Computed values

4H-SiC [P63mc, #186], B_C-B_Si complex, 4H polytype, charge -1, spin 1/2, on the hexagonal site of Si and the quasi-cubic site of C, about Cs symmetry, nucleus: B with 3 Si at 1.93 to 1.94 Å and 1 B at 2.05 Å, part of the defect and with the most spin; r²SCAN on HSE06 geometries (remark: in a test radical the isotropic part was over 25% off the all-electron value); isotropic ¹¹B hyperfine coupling a 72.5 MHz; axial ¹¹B hyperfine coupling b (A∥ = a + 2b) 25.5 MHz
zinc-blende BN, N_i, charge 0, spin 1/2, about D2 symmetry, nucleus: B with 4 N at 1.54 to 1.58 Å, 2.5 Å from the atom with the most spin, mean of 4 alike; HSE06 (remark: in a test radical the isotropic part was over 25% off the all-electron value); isotropic ¹¹B hyperfine coupling a 0.54 MHz; axial ¹¹B hyperfine coupling b (A∥ = a + 2b) 0.92 MHz
alpha-quartz SiO2 [P3221], B on Si's site next to C on Si's site, charge 0, spin 1/2, about C1 symmetry, nucleus: B with 3 O at 1.36 to 1.37 Å, part of the defect, 3.97 Å from the atom with the most spin; HSE06 (remark: in a test radical the isotropic part was over 25% off the all-electron value); isotropic ¹¹B hyperfine coupling a 0.00 MHz; axial ¹¹B hyperfine coupling b (A∥ = a + 2b) 0.37 MHz
diamond cubic Si [Fd-3m], B on Si's site next to Ga on Si's site, charge -1, spin 1/2, about C3v symmetry, nucleus: B with 3 Si at 2.05 Å and 1 Ga at 2.32 Å, part of the defect and with the most spin; PBEsol on HSE06 geometries (remark: probably depends on the cell's size); isotropic ¹¹B hyperfine coupling a 9.87 MHz; axial ¹¹B hyperfine coupling b (A∥ = a + 2b) 7.60 MHz; quadrupole coupling eQVzz/h of ¹¹B 0.78 MHz; net spin on the atom (in its Voronoi cell) 0.127 electrons
β-Si3N4, B_Si-H_i complex, charge -1, spin 1/2, about C1 symmetry, nucleus: B with 4 N at 1.60 to 1.62 Å, part of the defect, 2.94 Å from the atom with the most spin; PBEsol on HSE06 geometries (remark: this charge is never the stable one); isotropic ¹¹B hyperfine coupling a 0.16 MHz; axial ¹¹B hyperfine coupling b (A∥ = a + 2b) 0.83 MHz; quadrupole coupling eQVzz/h of ¹¹B -0.29 MHz; net spin on the atom (in its Voronoi cell) 0.001 electrons